Calculated properties

formula	symmetry	method	electronic permittivity by r2SCAN
MgN2W	R3m, no. 160	r²SCAN	9.81
NaGaO2	R-3m	r²SCAN	3.29
Cd6ClHS7Zn	Pmn2_1, no. 31	r²SCAN	4.95
InKTe2	I4/mcm, no. 140	r²SCAN	6.87